DFT results

ZnAuAlTe4 in I-4 | GAM (remark: doubtful: it includes the strain energy of another functional's geometry) | heat of formation: 0.1 eV per atom
RhAu$_3$Cu$_4$ in I4/mmm, no. 139 | DFT-LDA | heat of formation: 0.0 eV per atom
TiPt$_3$ in Pmmn, no. 59 | PET-OMat-S (machine-learned potential) | heat of formation: -0.8 eV per atom
Zr$_2$B$_3$ in Cmcm, no. 63 | optB86b-vdW (remark: doubtful: it includes the strain energy of another functional's geometry) | heat of formation: -0.9 eV per atom